formula  space group  method  result
Re2S3Te  P3m1  revPBE  total magnetic moment per atom 0.00 μB per atom
CuSbI4  P2/m  MACE-MPA-0+D3(BJ) (machine-learned potential)  ΔEf -0.49 eV per atom